First-principles data

ωB97M-V//ωB97X-D3(BJ) predicts that the gas-phase protolysis MoO2(acac)2 + HN(CH3)2 → MoO2(N(CH3)2)(acac) + Hacac (Hacac: acetylacetone (enol), acac: acetylacetonate) has a transmission coefficient κ (Eckart tunneling, highest TS, 100 °C) of 1, a transmission coefficient κ (Eckart tunneling, highest TS, 200 °C) of 1, a transmission coefficient κ (Eckart tunneling, highest TS, 300 °C) of 1 and a transmission coefficient κ (Eckart tunneling, highest TS, 400 °C) of 1.
HSE06 on r2SCAN geometries predicts that an O atom (bonded to 1 In and 3 Zn; 3.88 Å from the defect) at interstitial H (charge -1; as H on metal; nearest metals Ga at 1.8 Å, In at 1.9 Å, Ga at 2.6 Å, In at 2.8 Å and Zn at 3.5 Å) in a-InGaZnO4 model prepared by cooling at 3 K/ps (remark: such values missed their lab check; a learned potential made the glass; usually not the lowest form at this charge; includes a lasting rearrangement of the glass) has an oxygen-17 quadrupolar coupling C_Q of 1.46 MHz.